r²SCAN run on PF5 (P63/mmc) finished: theoretical smallest direct gap = 8.610 eV
HSE06 run on RaSnF6 (R-3), under 6 GPa pressure finished: theoretical smallest direct gap = 7.861 eV
BLYP run on trigonal LiNbO3, under 12 GPa pressure finished: theoretical smallest direct gap = 3.667 eV; vs experimental value: LiNbO3 (R3c) at ambient pressure: smallest direct gap 4.0 eV (single crystal, 298 K, direct transition)
PBEsol run on K2AgSb (Cmcm), -1.5% [100] uniaxial strain finished: theoretical smallest direct gap = 1.293 eV